Calculated properties

When the reaction Cl* + H* → HCl(g) (recombinative desorption) at the two atoms of one dimer (Si-Cl and Si-H) on otherwise H-covered Si0.25Ge0.75(001)-2×1, strained to the lattice of Si (−3.0%) (2.36 nm² cell) is calculated with RPBE//r2SCAN+rVV10 (remark: not checked against measurements; one random arrangement of the alloy), the reaction energy (to the separated products) is 2.38 eV.
When Ti-substituted Pca2₁ ZrO₂, 6.25% of cation sites (biaxially strained (+2%) (001) film, single Zr₃₀Ti₂O₆₄ SQS, coherent polarization reversal by exchange of the polar and nonpolar spacer layers) is calculated with r2SCAN+rVV10, the mean travel of the anions relative to the cations is 0.475 Å and the effective charge of an anion over its travel is -1.88 e.
When a Zn atom (bonded to 4 O; to 5 O without the defect; 3.65 Å from the defect) at an O vacancy (charge +2; the missing O was bonded to 1 Ga and 2 Zn; nearest metals Ga at 2.0 Å, Zn at 2.1 Å, Zn at 2.7 Å, Ga at 3.1 Å and Ga at 3.1 Å) in amorphous InGaZnO4 (cooled at 3 K/ps) is calculated with r²SCAN (remark: not checked against measurements; a learned potential made the glass; the structure isn't a minimum in HSE06; includes a lasting rearrangement of the glass; without the cell's charged background, about 0.2 eV higher per unit of positive charge; with the core hole its sign may differ), the initial-state Zn 1s binding-energy shift (relative to its element's mean in the defect-free film) is 0.20 eV and the initial-state Zn 1s binding-energy shift (relative to the same atom without the defect) is 0.03 eV.
We ran transition-state theory on r2SCAN+rVV10 on the reaction SiH4(g) → SiH3* + H* (dissociative adsorption) at the two atoms of one dimer (bare Si and bare Si) on clean Si(001)-(2×1) surface with a nearby As atom in the nearest equivalent top site without a bond to the reaction site (in-plane supercell area 2.36 nm²) (remark: this method missed its lab check on barriers) and found that its log10 of the rate constant of crossing the barrier in s⁻¹ (from the adsorbed state, 800 °C) is 10.7 and its log10 of the rate constant of crossing the barrier in s⁻¹ (from the adsorbed state, 1000 °C) is 11.0.
We ran DD-PBE0 on HSE06 geometries on N on C's site in C (Fd-3m) (charge 0, spin 1/2, about C3v symmetry, nucleus: C with 4 C at 1.48 to 1.54 Å, 1.48 Å from the atom with the most spin, mean of 3 alike) and found that its isotropic ¹³C hyperfine coupling a is -23.0 MHz, its axial ¹³C hyperfine coupling b (A∥ = a + 2b) is 0.98 MHz and its net spin on the atom (in its Voronoi cell) is -0.002 electrons.
We ran binary-encounter-Bethe (BEB) theory on Hartree-Fock orbitals with an ωB97M-V threshold on gaseous Ru(dmbd)(CO)2 (name: dicarbonyl(2,3-dimethylbutadiene)ruthenium) (remark: not checked against measurements; Hartree-Fock's electronic state may differ from DFT's) and found that its peak total electron-impact ionization cross section is 24.6 Å² and its electron energy at the peak of the ionization cross section is 80 eV.
We ran r2SCAN+rVV10 on wurtzite-type AlN with gadolinium substituted on 4.17% of the cation sites (fully relaxed, single Al₄₆Gd₂N₄₈ SQS) (remark: not checked against measurements) and found that its lattice constant a is 3.134 Å and its lattice constant c is 5.010 Å.
We ran rev-vdW-DF2//r2SCAN+rVV10 on the reaction Ga(C2H5)3(g) → Ga(C2H5)2* + C2H5* (dissociative adsorption; the two halves go to facing atoms of two dimer rows) at whichever two nearby dimer atoms give the lowest path (bare Si and bare Si) on clean silicon (001) surface with a 2×1 reconstruction (in-plane supercell area 2.36 nm²) (remark: not checked against measurements; a state with two lone dangling bonds may have a lower, spin-polarized form) and found that its reaction energy (from the separated reactants to the product) is -2.48 eV.
We ran RPBE on BH₃ on clean CoSi₂(111) with a Si-Co-Si trilayer termination (0.91 intact molecules per nm²) (remark: not checked against measurements; counts from the monomer, though the vapour can be largely dimers) and found that its adsorption energy (negative if bound) is -1.10 eV.
When an ordered monolayer of the thiol C4H10S (R-SH → RS* + ½ H2, R = butyl) on pristine Au(111) (packing density 5.49 molecules/nm², 2 per supercell) is calculated with optB88-vdW on rev-vdW-DF2 geometries (remark: not checked against measurements; noisy by about 0.05 eV; without the herringbone reconstruction), the work function of the uncoated surface is 5.49 eV.
When Y₄PdGa₁₂ (Im3̄m) (crystal structure from r2SCAN) is calculated with PBEsol + Boltzmann transport with a constant relaxation time (remark: the same calculation in r2SCAN missed its lab check on Hall coefficients for a constant mean free path), the ordinary weak-field Hall coefficient at 295 K (negative if electron-like) is 3.43 ×10⁻¹⁰ m³/C.
When Ru on B's site in BN (F-43m) (charge +1, no free-carrier scattering, 1e20 defects/cm³) is calculated with PBEsol (partly with r2SCAN force constants) + T-matrix and Boltzmann transport (remark: the same calculation in r2SCAN missed its lab check on dopants that give free carriers; the defect's scattering is probably a little low; from a small supercell, whose images affect the defect strongly), the mean phonon-defect scattering rate (3 THz) is 3.9 ns⁻¹, the mean phonon-defect scattering rate (4 THz) is 58 ns⁻¹, the mean phonon-defect scattering rate (6 THz) is 120 ns⁻¹, the mean phonon-defect scattering rate (8 THz) is 45 ns⁻¹, the mean phonon-defect scattering rate (12 THz) is 54 ns⁻¹ and the mean phonon-defect scattering rate (16 THz) is 97 ns⁻¹.
When the gas-phase reaction HfCl4 + SiF(OH)(OSiH3)2 → Hf(OSiF(OSiH3)2)Cl3 + HCl (second reactant: a molecular model of a silanol beside a fluoride; surface modeled: silica) is calculated with ωB97M-V//ωB97X-D3(BJ) (remark: not checked against measurements; the saddle lies below the separated products; another of the model's groups binds in the highest saddle, which may lie too low), the activation enthalpy at 298 K (from separated reactants, singlet path) is -17.1 kJ/mol.
We ran r2SCAN+rVV10 on a parallel bilayer of MoSe2 in AbA AbA stacking (under a vertical pressure of 0.5 GPa, sites lettered from the bottom, anions in capitals) (remark: not checked against measurements) and found that its energy (enthalpy) relative to AbA BcB stacking is 89.41 meV per unit cell and its interlayer spacing between the facing atomic planes is 3.773 Å.
When C₂H₄(ads) → 2 CH₂(ads) on Mo(110) is calculated with RPBE//rev-vdW-DF2, the activation barrier from the adsorbed reactant is 0.93 eV and the energy of the transition state relative to the gas-phase reactant is -0.02 eV.
When a neutral lattice vacancy in Co (cobalt metal) (P6₃/mmc) (FM spin configuration) is calculated with r2SCAN on rescaled RPBE geometries (remark: not checked against measurements; this functional tends to overestimate metals' moments), the formation energy is 1.81 eV. When Co (fcc, Fm-3m) is measured, the vacancy formation energy is 1.25 eV (polycrystal, 833 to 1333 K, inferred from quenched-in internal friction, attribution to single vacancies uncertain, quenching).
We ran r2SCAN-D4/SMD//B3LYP-D4 with no outer waters on the aqueous conversion of [In(C2H7NO)2(H2O)2]³⁺ (distorted octahedral, singlet, ligand bound by 2 alcohol OH and 2 amine N, protonated at coordinated alcohol O ×2) to [In(C2H7NO)2(H2O)3]³⁺ (octahedral, singlet, ligand bound by 1 alcohol OH and 2 amine N, protonated at alcohol O and coordinated alcohol O) (balanced by liquid water; ligand, in any protonation state: ethanolamine) (remark: not checked against measurements) and found that its standard Gibbs energy change at 25 °C is 5.8 kJ/mol.
We ran PBEsol on a 6-atom Pt cluster on bare TiN(111), ending in Ti (lowest form found, unreacted with the surface) (remark: the same calculation in r2SCAN+rVV10 missed its lab check; a larger cell may hold a lower, longer shape; the slab's magnetism may be an artefact) and found that its energy per atom relative to the bulk metal is -1.13 eV, its energy to split into adsorbed clusters of 4 and 2 atoms is 0.32 eV and its energy to split into adsorbed clusters of 3 and 3 atoms is 0.31 eV.
We ran HSE06 on r2SCAN geometries on an O atom (bonded to 3 Ga at 1.84 to 1.88 Å) (the lower in coupling of 2 such) in amorphous Ga-Zn oxide (Ga:Zn = 5:1) (defect-free, quenched sample 1) (remark: such values missed their lab check; a learned potential made the glass) and found that its quadrupole coupling C_Q of ¹⁷O is 5.68 MHz.
When Hf–O bond scission in Hf(OH)₃-OHf(OH)₃, a molecular model of HfO₂, via acidic hydrolysis with H₃O⁺ in water (no further explicit waters, etchant at 1 mol/L, hydrolysis) is calculated with PBE0-D3(BJ)/SMD//B3LYP-D4 (remark: this method missed its lab check; the change with temperature is unreliable; the metal has fewer neighbors than in many solids, so may react far more easily than its film; the metal may hold too few waters; with so few waters the separated reactants lie too high, so the etchant seems too reactive; ωB97M-V's barriers on metals are below measured ones; forms with a further bridge, which can be much lower, were left out), the log10 of the Eyring rate per bond in s⁻¹ (80 °C, 1 mol/L of etchant) is 3.9 and the log10 of the Eyring rate per bond in s⁻¹ (160 °C, 1 mol/L of etchant) is 5.4.
We ran transition-state theory on HSE06-D3(BJ)//r2SCAN+rVV10 on PH3 adsorbed on adsorbate-free Si₀.₅Ge₀.₅(100) with p(2×2) dimer buckling (at a gas pressure of 10 Pa, in a 1.22 nm² simulation cell) (remark: not checked against measurements; one random arrangement of the alloy) and found that its log10 of the equilibrium fractional coverage by the intact molecule, ignoring reactions (250 °C) is 0.0.
We ran ωB97M-V//ωB97X-D3(BJ) on SiH₂(AsH₃)⁺(g) dissociating from its rearranged geometry to SiH(AsH₃)⁺(g) and H(g) (remark: not checked against measurements) and found that its dissociation energy at 0 K is 2.86 eV.
When the gas-phase dissociative ionization e⁻ + RhMe(CO)4 → RhMe(CO)3⁺ + CO + 2 e⁻ is calculated with PBE0-D3(BJ)//ωB97X-D3(BJ) (remark: not checked against measurements), the thermochemical threshold energy at 0 K is 8.89 eV.
We ran r2SCAN-D4/SMD//B3LYP-D4 on Si–Si bond scission by H₂F₃⁻ in water for the silicon model cluster Si(SiH₃)F₂–SiH₃ (explicit solvation by 3 further H2O, 1 mol dm⁻³ etchant, by an associative mechanism) (remark: this method missed its lab check; the change with temperature is unreliable; rough, as its top isn't a saddle) and found that its log10 of the Eyring rate per bond in s⁻¹ (80 °C, 1 mol/L of etchant) is 2.7.
When ScPtGe (Pnma) (r2SCAN structure, axes b < a < c) is calculated with HSE06, the ballistic conductance per area (across the (001) plane) is 0.281 ×10¹⁵ S/m², the ballistic conductance per area (across the (100) plane) is 0.370 ×10¹⁵ S/m², the ballistic conductance per area (across the (010) plane) is 0.560 ×10¹⁵ S/m², the ballistic conductance per area (across the (110) plane) is 0.502 ×10¹⁵ S/m², the ballistic conductance per area (across the (101) plane) is 0.343 ×10¹⁵ S/m² and the ballistic conductance per area (across the (011) plane) is 0.514 ×10¹⁵ S/m².
When gaseous MnOF2 (name: difluorooxomanganese) is calculated with ωB97M-V//ωB97X-D3(BJ) (remark: not checked against measurements; spin-contaminated), the vertical ionization energy is 11.75 eV, the adiabatic ionization energy is 11.54 eV and the anion vertical detachment energy is 3.91 eV.
When an O atom (bonded to 1 In and 2 Ga at 1.85 to 2.22 Å) in amorphous In-Ga-Zn-O (In:Ga:Zn = 3:1:2) (melt-quench model no. 1, without defects) is calculated with r2SCAN with semicore states (remark: such values missed their lab check; a learned potential made the glass), the quadrupole coupling C_Q of ¹⁷O is 6.13 MHz.
We ran BEEF-vdW on rescaled rev-vdW-DF2 geometries on one germanium atom incorporated on the iridium sublattice of IrAl at 0.3 Å below the Al/Ir-terminated (110) face (remark: the same calculation in rev-vdW-DF2 missed its lab check on pure metals) and found that its substitution energy (Ge taken from solid Ge, Ir returned to solid Ir) is 1.06 eV and its segregation energy (from the like site 4.4 Å deep, negative if this site is favored) is -2.30 eV.
When CNH* → NH* + C* on Si-terminated Mo₃Si(110) is calculated with r2SCAN+rVV10//rev-vdW-DF2 (remark: the same calculation in rev-vdW-DF2 missed its lab check), the activation barrier from the adsorbed reactant is 1.17 eV.
We ran scalar-relativistic r2SCAN on an isolated O⁰–Ta⁰ atom pair (lowest electronic state found, interaction energy divided by the bare nuclear Coulomb repulsion) (remark: not checked against measurements; lacks spin-orbit coupling, which matters here) and found that its screening function (1.4 Å apart) is -0.000734 and its screening function (1.5 Å apart) is -0.00124.
We ran PBE0-D3(BJ)//ωB97X-D3(BJ) on gaseous InHI2 (name: hydridodiiodoindium) (remark: not checked against measurements; probably a little low, as the bonds to iodine come out too short) and found that its vertical electron affinity is 0.68 eV and its anion vertical detachment energy is 2.62 eV.
When an In atom (with a share of the trapped electrons; neighbours O at 2.08, 2.13, 2.20 and 2.26 Å; nearest metal In at 2.82 Å; 4.81 Å from the defect) at an O vacancy holding one H (charge -1; as H on metal; the missing O was bonded to 1 In and 2 Zn; nearest metals Zn at 1.8 Å, Zn at 2.0 Å, In at 2.2 Å, In at 3.2 Å and Zn at 3.3 Å) in non-crystalline In-Zn oxide of metal composition In:Zn = 1:2 is calculated with LAK ΔSCF on r2SCAN geometries (remark: not checked against measurements; a learned potential made the glass; it may ionize in a larger cell; metals trap two of the electrons, and in HSE06 such forms are almost never as stable as charge +1; without the cell's charged background, about 0.2 eV higher per unit of positive charge), the core-level In 3d binding-energy shift (relative to its element's mean in the defect-free film) is -0.37 eV.